{"compound": "Ca4MgTeS4", "space_group": "Immm", "method": "r2SCAN", "remark": "doubtful: the cell and its end members may not have kept one structure", "energy of mixing from Ca4MgS5 and Ca4MgTe5 in the Immm structure [meV/atom]": 47.99}